First-principles data

- CsVW2S6 [P-62m, #189]: r2SCAN+rVV10 V/N 23.6 Å³ per atom